Simulation summary

With DD-PBE0 on r²SCAN geometries, we obtain for an extra Ni atom in hydrogenated amorphous silicon carbonitride (SiCN:H) with 39% H (charge +1, Fermi level at mid-gap, mean over cells' lowest sites) (remark: not checked against measurements; the glass is a bond-switching model; the glass settled further in some cells) a solution energy (against a free Ni atom) of -1.84 eV.
Calculations on dissolved Pt in ZrN (Fm-3m) (rich limits set by the pure elements or spontaneous vacancies, ignoring other compounds) with RPBE on r²SCAN geometries (remark: not checked against measurements) yield an equilibrium activation energy of diffusion as an interstitial, from its most stable site (Zr-rich) of 7.28 eV and an equilibrium activation energy of diffusion as an interstitial, from its most stable site (N-rich) of 6.96 eV.
With LAK with a full core hole on r²SCAN geometries, we obtain for an O atom (neighbours Ga at 1.84 Å (which has 3 O), Zn at 1.95 Å (5 O), Zn at 1.98 Å (5 O); 2.53 Å from the defect) at an O vacancy (charge 0; the missing O was bonded to 1 In, 1 Ga and 2 Zn; nearest metals Ga at 1.5 Å, Zn at 1.7 Å, In at 2.3 Å, Zn at 2.6 Å and Zn at 3.3 Å) in a-InGaZnO$_4$ (remark: such values missed their lab check; a learned potential made the glass) a shift of the onset of the O K-edge absorption (relative to the same atom without the defect) of -0.17 eV and a shift of the centroid of the O K-edge absorption (relative to the same atom without the defect) of 0.12 eV.
With GGA-PBEsol, we obtain for Cr on B's site in zinc-blende BP (F-43m) (neutral, 3 unpaired electrons) (remark: rough, as its electronic state depends on the k-points; sensitive to a small gap between the defect's levels) a stretching force constant between Cr and P (the 4 nearest P) of 14.2 eV/Å².
Calculations on HfCl4 adsorbed on a full inhibitor layer of trichloro(propyl)silane (bound by Si(nPr)Cl3 + H* → SiC3H7Cl2* + HCl; 2.6 per nm²) on a-Si$_3$N$_4$ with 4.3 NH$_2$/nm² and 4.3 NH/nm² (1.16 nm² cell, gas at 10 Pa) with transition-state theory on rev-vdW-DF2//r²SCAN+rVV10 (remark: not checked against measurements; one patch of a glass that a learned potential made; the slab has a lower form; with estimated vibrations) yield a log10 of the equilibrium fractional coverage by the intact molecule, ignoring reactions (250 °C) of -9.4.
With transition-state theory on optB88-vdW//r²SCAN+rVV10, we obtain for the reaction SiHCl3 → SiHCl2* + Cl* (opening one of the surface's Si-Ge bonds) on Si0.5Ge0.5(100)-(2×1), with one Cl on each dimer atom (1.22 nm² cell, gas at 10 Pa) (remark: r2SCAN+rVV10 missed its lab check on sticking probabilities; a lower path may exist; one random arrangement of the alloy; the product can fall back, so it assumes a further step that takes 1 s; with estimated vibrations) a log10 of the net rate per site in s⁻¹, ignoring competing reactions (150 °C) of -27.2, a log10 of the net rate per site in s⁻¹, ignoring competing reactions (250 °C) of -24.1, a log10 of the net rate per site in s⁻¹, ignoring competing reactions (350 °C) of -22.3 and a log10 of the net rate per site in s⁻¹, ignoring competing reactions (450 °C) of -21.1.
Calculations on the aqueous equilibrium [Ge(H2PO4)(OH)3(H2O)] + H3PO4 ⇌ [Ge(H2PO4)2(OH)2(H2O)] + H2O (ligand, in any protonation state: phosphate) with DLPNO-CCSD(T)/CBS//B3LYP-D4 plus ωB97M-V/SMD solvation with no outer waters (remark: not checked against measurements, and ωB97M-V/SMD's mean absolute error on binding constants is 8.1 log units) yield a log10 of the equilibrium constant at 25 °C of 0.3.
Calculations on an isolated system of one neutral zinc atom and one neutral iodine atom (lowest electronic state found, relative to the separate atoms) with scalar-relativistic r²SCAN (remark: not checked against measurements) yield an interaction energy (1.3 Å apart) of 44.20 eV, an interaction energy (1.4 Å apart) of 28.68 eV, an interaction energy (1.5 Å apart) of 18.42 eV, an interaction energy (1.6 Å apart) of 11.52 eV, an interaction energy (1.8 Å apart) of 3.741 eV and an interaction energy (2 Å apart) of 0.281 eV.
With ωB97X-D3(BJ), we obtain for the gas-phase reaction of CuCl with SiH$_2$Cl$_2$ giving the oxidative-addition product CuH(SiHCl$_2$)Cl (remark: a species has a lower, rearranged form; the path may end in a higher isomer of the product; a species is a high-lying triplet, not what would really form) a Hirshfeld charge on the Cu in the product of 0.39 e.
With PBEsol ΔSCF on r²SCAN+rVV10 geometries, we obtain for an F atom (in F5Mo; bonded to Mo, and to Al of the surface; F-Mo 2.20 Å, F-surface Al 1.83 Å; one of 2 alike) of reacted MoF6 (split into F5Mo (on Al and Ru) and F (on Al and Ru)) on clean RuAl(110) slab (coverage 1.00 per nm²) (remark: not checked against measurements; other products may be lower) a core-level F 1s binding-energy shift (relative to F bonded to Mo in gaseous MoF6, after adding the adsorbate-free surface's work function) of -3.78 eV.
Calculations on InMe3 adsorbed on amorphous Al2O3 with 7.2 F per nm² (coverage 0.90 per nm², intact) with r²SCAN+rVV10 (remark: one small patch, and a learned potential made the glass; the surface is metastable, as it has a lower form; at best metastable, as a reacted form is lower in r2SCAN+rVV10; a bond of the surface opens) yield a net Bader charge on the adsorbate of 0.07 e and a vacuum level shift on adsorption of -1.46 eV.
Calculations on the gas-phase dissociative ionization e⁻ + Ta(SiH3)Cl4 → Ta(SiH3)Cl3⁺ + Cl + 2 e⁻ with r²SCAN-D4//ωB97X-D3(BJ) (remark: not checked against measurements) yield a thermochemical threshold energy at 0 K of 11.03 eV.